formula	case	functional	remark	result
first transition state in the aqueous cleavage of the Si-N bond of Si(OSi(OH)3)(OH)2-NHSiH3 (a cluster model of nitride with silica on it) by OH⁻	3 further explicit waters, etchant at 1 mol/L, associative path; at this point: Si-O forms and H transfer	ωB97M-V/SMD//B3LYP-D4	-	Si-N WBO (bond to leaving group) 0.76; IAO charge on the central Si atom 1.82 e; net atomic charge of the leaving N from IAO population analysis -1.18 e; Wiberg bond order of the Si–O bond being formed 0.40
amorphous Ta50C25N25 with one added Sn atom	starting positions at the largest voids, after relaxation, mean over sites	r2SCAN meta-GGA	this method missed its lab check; a learned potential made the glass; other atoms move most in some hops; a lower path may be missing; the glass settled further at some sites; single hops understate the barrier to diffusion	smallest single-jump activation barrier 1.96 eV; E_sol at the TS of the minimum-barrier hop (vs. bulk Sn) 4.17 eV